Simulation summary

Q: What does r2SCAN meta-GGA give for a Sc-on-Ca substitution (Sc_{Ca}) in orthorhombic perovskite CaVO3 (substituted fraction x = 1/8)?
A: The lattice constant a is 5.381 Å, the lattice constant b is 7.494 Å, the lattice constant c is 5.272 Å, the mean distance from the doped site to its 8 nearest neighbours is 2.329 Å and the change in volume per atom is 0.591 %.

Task: estimate the HSE06 hybrid DFT result for KInBr3 [P-3].
Answer: lattice constant a 8.696 Å and lattice constant c 10.98 Å

Q: What does r2SCAN meta-GGA give for Cr3 Ni1 [#223]?
A: The lattice constant a is 4.459 Å.

Task: estimate the r2SCAN meta-GGA result for Ga2AlAs2Sb [Pm].
Answer: lattice constant a 7.140 Å, lattice constant b 4.122 Å and lattice constant c 10.10 Å

Task: estimate the DFT (PBEsol) result for Ce1 Li3 Sb2 [#164].
Answer: lattice constant a 4.538 Å and lattice constant c 7.241 Å

Task: estimate the r2SCAN meta-GGA result for a Ga-on-Pt substitution (Ga_{Pt}) in Ni3 Pt1 [#65] (substituted fraction x = 1/8).
Answer: lattice constant a 5.122 Å, lattice constant b 10.27 Å, lattice constant c 3.594 Å, mean distance from the doped site to its 12 nearest neighbours 2.552 Å and change in volume per atom -0.597 %

Q: What does r2SCAN meta-GGA give for a Mn-on-Pt substitution (Mn_{Pt}) (site 2 of 2) in Co1 Ni4 Pt3 [#123] (doped with 8.33% manganese) (remark: doubtful: the cell may not be fully relaxed)?
A: The lattice constant a is 2.667 Å, the lattice constant c is 14.10 Å, the mean distance from the doped site to its 12 nearest neighbours is 2.644 Å and the change in volume per atom is -0.002 %.

Q: What does r2SCAN meta-GGA give for Au6 Si1 Sr1 [#166]?
A: The lattice constant a is 6.727 Å, the lattice constant c is 13.20 Å, the density is 12.49 g/cm³, the mean distance to the nearest neighbour is 2.582 Å and the shortest distance between two atoms is 2.458 Å.

Q: What does r2SCAN meta-GGA give for P substituting for S (site 5 of 6) in Cd3HgZn2S6 [P3m1] (1 in 18)?
A: The lattice constant a is 4.023 Å, the lattice constant c is 20.07 Å, the mean distance from the doped site to its 4 nearest neighbours is 2.380 Å and the change in volume per atom is -0.060 %.

Q: What does r2SCAN meta-GGA give for Cr substituting for V (8-fold site) in V5BGe3 [P63/mcm] (1 in 20)?
A: The lattice constant a is 7.295 Å, the lattice constant c is 4.895 Å, the mean distance from the doped site to its 8 nearest neighbours is 2.500 Å and the change in volume per atom is -0.415 %.

Q: What does r2SCAN meta-GGA give for a Cd-on-In substitution (Cd_{In}) in Ag1 Ga1 In1 La1 [#216] (doped with 12.5% cadmium)?
A: The lattice constant a is 7.183 Å, the mean distance from the doped site to its 8 nearest neighbours is 3.081 Å and the change in volume per atom is -0.196 %.

Q: What does HSE06 hybrid DFT give for an As-on-Sb substitution (As_{Sb}) in Ag1 O3 Sb1 [#12] (substituted fraction x = 1/6)?
A: The lattice constant a is 5.328 Å, the lattice constant b is 9.058 Å, the lattice constant c is 6.273 Å, the mean distance from the doped site to its 6 nearest neighbours is 1.849 Å and the change in volume per atom is -2.540 %.

Task: estimate the r2SCAN meta-GGA result for a Zr-on-Hf substitution (Zr_{Hf}) (site 1 of 4) in C6 Hf4 Nb1 Ti1 [#156] (substituted fraction x = 1/16).
Answer: lattice constant a 3.231 Å, lattice constant c 15.80 Å, mean distance from the doped site to its 6 nearest neighbours 2.318 Å and change in volume per atom 0.197 %

Q: What does DFT (PBEsol) give for an Au-on-Ni substitution (Au_{Ni}) (site 3 of 4) in Co1 Ni1 Pd1 [#156] (doped with 8.33% gold)?
A: The lattice constant a is 2.603 Å, the lattice constant c is 24.95 Å, the mean distance from the doped site to its 12 nearest neighbours is 2.628 Å and the change in volume per atom is 1.493 %.

In experiments on Te4 Ti5 (I4/m), a = 10.164, c = 3.772 Å (tetragonal).
Q: What does r2SCAN meta-GGA give for Te4 Ti5 [#87]?
A: The lattice constant a is 10.20 Å and the lattice constant c is 3.759 Å.

Q: What does r2SCAN meta-GGA give for a Lu-on-Sr substitution (Lu_{Sr}) in tetragonal SrHfO3 (substituted fraction x = 1/6)?
A: The lattice constant a is 5.702 Å, the lattice constant c is 8.293 Å and the change in volume per atom is -1.418 %.

Task: estimate the HSE06 hybrid DFT result for an Al-on-Zn substitution (Al_{Zn}) in O5 Si1 Ti1 Zn1 [#9] (substituted fraction x = 1/4).
Answer: lattice constant a 7.092 Å, lattice constant b 8.070 Å, lattice constant c 7.195 Å, mean distance from the doped site to its 4 nearest neighbours 1.788 Å and change in volume per atom -0.777 %

Task: estimate the rev-vdW-DF2 result for a Si-on-Ge substitution (Si_{Ge}) in Ge1 Sb2 Te4 [#160] (substituted fraction x = 1/4).
Answer: lattice constant a 4.239 Å, mean distance from the doped site to its 3 nearest neighbours 2.748 Å and change in volume per atom -0.660 %

Task: estimate the r2SCAN meta-GGA result for a Co-on-Zn substitution (Co_{Zn}) (site 2 of 3) in modified spinel Zn2SiO4 (substituted fraction x = 1/8).
Answer: lattice constant a 5.752 Å, lattice constant b 11.51 Å, lattice constant c 8.381 Å, mean distance from the doped site to its 6 nearest neighbours 2.104 Å and change in volume per atom -0.132 %

Task: estimate the HSE06 hybrid DFT result for a Sn-on-Bi substitution (Sn_{Bi}) (site 1 of 4) in Bi3 O5 [#2] (substituted fraction x = 1/12).
Answer: lattice constant a 5.785 Å, lattice constant b 6.634 Å, lattice constant c 7.915 Å, mean distance from the doped site to its 6 nearest neighbours 2.071 Å and change in volume per atom -2.933 %

Q: What does r2SCAN meta-GGA give for a Pb-on-Sn substitution (Pb_{Sn}) (next to 3 Ni and 3 Pd) in Au1 Ni1 Pd1 Sn2 [#156] (substituted fraction x = 1/12)?
A: The lattice constant a is 4.402 Å, the lattice constant c is 10.95 Å, the mean distance from the doped site to its 6 nearest neighbours is 2.706 Å and the change in volume per atom is 0.844 %.

Task: estimate the HSE06 hybrid DFT result for K2 Mo1 O2 S2 [#15].
Answer: lattice constant a 11.57 Å, lattice constant b 7.077 Å, lattice constant c 10.09 Å, density 2.620 g/cm³, mean distance to the nearest neighbour 2.171 Å and β of the conventional cell 123.9 °

Q: What does r2SCAN meta-GGA give for an I-on-Se substitution (I_{Se}) (next to 1 Rh and 2 Sb) in a sheet of Rh1 Sb1 Se4 (substituted fraction x = 1/24)?
A: The lattice constant a is 3.759 Å, the lattice constant b is 6.487 Å, the height between the outermost atoms is 3.500 Å, the mean distance from the doped site to its 3 nearest neighbours is 2.999 Å and the change in area per atom is 0.676 %.

Task: estimate the DFT (PBEsol) result for As2 Ni1 Y2 [#194].
Answer: lattice constant a 4.045 Å and lattice constant c 14.12 Å

Q: What does DFT (PBEsol) give for Zr2Co3Ni3 [Pmmm]?
A: The lattice constant a is 3.669 Å, the lattice constant b is 3.733 Å, the lattice constant c is 7.301 Å, the density is 8.889 g/cm³, the mean distance to the nearest neighbour is 2.584 Å and the mean distance from Co to its 12 nearest neighbours is 2.605 Å.

Task: estimate the r2SCAN meta-GGA result for Ba substituting for Ca (next to 6 Ge) in CaInGe [P63/mmc] (1 in 12).
Answer: lattice constant a 4.480 Å, lattice constant c 17.81 Å, mean distance from the doped site to its 6 nearest neighbours 3.290 Å and change in volume per atom 1.887 %

Task: estimate the DFT (PBEsol) result for a Rb-on-Cs substitution (Rb_{Cs}) in Cs2 Er1 F6 Na1 [#139] (substituted fraction x = 1/6) (remark: not the ground state).
Answer: lattice constant a 6.344 Å, lattice constant c 8.951 Å, mean distance from the doped site to its 12 nearest neighbours 3.135 Å and change in volume per atom -0.940 %

Task: estimate the r2SCAN meta-GGA result for an Al-on-Zn substitution (Al_{Zn}) (site 1 of 4) in Cd4 S7 Te1 Zn4 [#6] (substituted fraction x = 1/8).
Answer: lattice constant a 9.686 Å, lattice constant b 4.026 Å, lattice constant c 9.725 Å, mean distance from the doped site to its 4 nearest neighbours 2.300 Å and change in volume per atom 1.258 %

Q: What does r2SCAN meta-GGA give for Au5 In1 Mn1 [#123]?
A: The lattice constant a is 3.986 Å and the lattice constant c is 8.403 Å.

Q: What does r2SCAN meta-GGA give for a Bi-on-Sb substitution (Bi_{Sb}) in Rh5 Sb4 Sr2 [#69] (substituted fraction x = 1/12)?
A: The lattice constant a is 5.912 Å, the lattice constant b is 10.60 Å, the lattice constant c is 15.65 Å, the mean distance from the doped site to its 5 nearest neighbours is 2.721 Å and the change in volume per atom is 0.743 %.

Q: What does r2SCAN meta-GGA give for a Bi-on-Ge substitution (Bi_{Ge}) in a sheet of Ge1 Ta1 Te4 (substituted fraction x = 1/6)?
A: The lattice constant a is 3.850 Å, the lattice constant b is 11.10 Å, the height between the outermost atoms is 7.446 Å, the mean distance from the doped site to its 4 nearest neighbours is 3.025 Å and the change in area per atom is 1.417 %.

Task: estimate the r2SCAN meta-GGA result for a Zr-on-Sr substitution (Zr_{Sr}) (next to 10 Ag and 8 Zn) in Ag5 Sr2 Zn5 [#47] (substituted fraction x = 1/4).
Answer: lattice constant a 4.486 Å, lattice constant b 5.382 Å, lattice constant c 9.520 Å, mean distance from the doped site to its 18 nearest neighbours 3.343 Å and change in volume per atom -3.729 %